Computed values

Formula	Symmetry	Case	Functional	Result
B₅H₂Li₃O₁₀	P4₁2₁2	-	r²SCAN	density 2.33 g/cm³; energy above competing phases -11 meV/atom; cohesive energy 5.80 eV/atom
rock-salt ScS	Fm-3m	-	r²SCAN	shear modulus 59 GPa; Young's modulus 149 GPa
CLuW₃	P4/mmm	-	r²SCAN	magnetic moment 0.00 μB per atom
beryllium orthovanadate	C2	-	HSEsol	volume 9.5 Å³ per atom
BaPRb	P4/nmm	-	r²SCAN+rVV10	formation energy -0.82 eV per atom
Mg₄O₅V	I4/mmm	temperature: 300	r²SCAN+U	share of the heat-carrying phonons' scattering that is by four-phonon collisions at 300 K by the Boltzmann equation in r2SCAN+U 7.9 %; free path beyond which half of the heat is carried at 300 K by the Boltzmann equation in r2SCAN+U 36.6 nm; rise in the lattice thermal conductivity in r2SCAN+U at 300 K with one isotope of each element 5.6 %
Lu2Ta3N4	P63/mmc	-	r²SCAN, harmonic	lowest optical phonon at Γ (negative if imaginary) by r2SCAN 30 cm⁻¹; highest phonon at Γ without the LO shift by r2SCAN 655 cm⁻¹; lowest phonon among the waves that double the cell (negative if imaginary) by r2SCAN 19 cm⁻¹; most imaginary phonon (negative, or 0 if there is none) by r2SCAN 0 cm⁻¹; top of the phonon spectrum by r2SCAN 655 cm⁻¹; mean phonon frequency by r2SCAN 324 cm⁻¹
Bi₁₂Mg₃₆N₁₁	P4/mmm	-	r²SCAN	volume 17.5 Å³ per atom